Within HSE, a neutral N vacancy (site 2 of 5) in Sr3Ga3N5 [P-1] (44-atom cell, from the pure elements) is found to have a ΔEf of 2.44 eV.
A neutral O vacancy (3-fold site) in NaC2O2 [P21/c] (40-atom cell, from the pure elements) was studied in LDA (remark: doubtful: it includes the strain energy of another functional's geometry), where its ΔEf equals 4.91 eV.
Within BEEF-vdW, a neutral S vacancy (3-fold site) in Mn4GeS8 [R-3m] (26-atom cell, from the pure elements) (remark: doubtful: it includes the strain energy of another functional's geometry) is found to have a ΔEf of 1.12 eV.
Within SevenNet-l3i5 (machine-learned potential), the neutral Rh(Zr) defect in Zr₂TiRh₃ intermetallic [Immm] (36-atom supercell, elemental reference states) is found to have a ΔEf of 0.82 eV.
The neutral V(Ta) defect in C2 Si1 Ta1 [R3m] (28-atom supercell, elemental reference states) was studied in MACE-MPA-0 (machine-learned potential), where its ΔEf equals 4.07 eV.
The neutral V(Se) defect (site 2 of 2) in Pt3 S2 Se2 Te2 [Cm] (36-atom supercell, elemental reference states) was studied in r²SCAN+rVV10 (remark: doubtful: it includes the strain energy of another functional's geometry), where its ΔEf equals 1.90 eV.
A neutral Se vacancy (site 3 of 4) in Mg2PbSnSe4 [Pmm2] (32-atom cell, from the pure elements) was studied in HSE, where its ΔEf equals 2.54 eV.
The neutral V(C) defect (3-fold site) in hafnium carbide (Hf₆C₅) [R-3m] (supercell size: 33 atoms, chemical potential limit: C-rich) was studied in HSE (remark: doubtful: it includes the strain energy of another functional's geometry), where its ΔEf equals 2.59 eV.
Within r²SCAN+SOC, the neutral V(Sb) defect in C1 Nb2 Sb1 [R-3m] (28-atom supercell, elemental reference states) is found to have a ΔEf of 1.88 eV.
Within r²SCAN, a neutral H interstitial in Ta3Mo5 [Im-3m] (32-atom cell, Ta-rich) is found to have a ΔEf of 0.09 eV.
Within r²SCAN+rVV10, the neutral Rh(Ti) defect in Ti₆Rh₇Al₁₆ intermetallic [Fm-3m] (29-atom supercell, elemental reference states) is found to have a ΔEf of -0.14 eV.
A neutral Ta vacancy (next to 8 W) in Ta4W3Mo [Pmmm] (32-atom cell, from the pure elements) was studied in HSE (remark: doubtful: it includes the strain energy of another functional's geometry), where its ΔEf equals 5.40 eV.
Within r²SCAN+rVV10+SOC, the neutral V(S) defect (site 2 of 3) in Pb8 S5 Se3 [P-1] (32-atom supercell, elemental reference states) (remark: doubtful: it includes the strain energy of another functional's geometry) is found to have a ΔEf of 2.24 eV.
A neutral Tl vacancy in Tl2Hg3Se4 [C2/c] (36-atom cell, from the pure elements) was studied in GGA-PBEsol, where its ΔEf equals 1.42 eV.
Within GGA-PBEsol, the neutral V(Cr) defect (site 3 of 3) in chromium sulfide (Cr₅S₈) [C2/m] (supercell size: 26 atoms, chemical potential limit: Cr-rich) (remark: not the ground state) is found to have a ΔEf of 2.45 eV.
Within r²SCAN, the neutral Oᵢ defect in MoIr₂Al₈ intermetallic [Immm] (44-atom supercell, elemental reference states) is found to have a ΔEf of -3.01 eV.
The neutral V(Hf) defect (site 2 of 4) in hafnium zirconium carbide (Hf₄Zr₃C₇) [R3m] (42-atom supercell, elemental reference states) was studied in HSE (remark: doubtful: it includes the strain energy of another functional's geometry), where its ΔEf equals 10.93 eV.
Within SevenNet-0 (machine-learned potential), a neutral Cu interstitial in SnGe [P-6m2] (36-atom cell, Ge-rich) is found to have a ΔEf of 0.77 eV.
The neutral V(Te) defect in scandium gallium telluride (Sc₅Ga₂Te) [Fmmm] (32-atom supercell, elemental reference states) was studied in PET-OMAD-S (machine-learned potential), where its ΔEf equals 4.18 eV.
A neutral Ga vacancy (site 6 of 8) in Ga8As3Sb5 [P1] (32-atom cell, from the pure elements) was studied in r²SCAN, where its ΔEf equals 2.72 eV.
A neutral O interstitial in CaAg2Cu9 [C2/m] (36-atom cell, from the pure elements) was studied in BEEF-vdW (remark: doubtful: it includes the strain energy of another functional's geometry), where its ΔEf equals -0.70 eV.
A neutral C-on-Ni antisite in Ca2NiAgC [P4/mmm] (30-atom cell, from the pure elements) was studied in GGA-PBEsol, where its ΔEf equals 0.76 eV.
Within PET-OMat-S (machine-learned potential), the neutral V(Zn) defect (site 4 of 4) in cadmium zinc telluride (CdZn₄Te₅) [Cm] (30-atom supercell, elemental reference states) is found to have a ΔEf of 2.17 eV.
The neutral Hᵢ defect in scandium hafnium nitride (ScHf₃N₂) [P-3m1] (36-atom supercell, elemental reference states) was studied in HSE (remark: doubtful: it includes the strain energy of another functional's geometry), where its ΔEf equals -1.16 eV.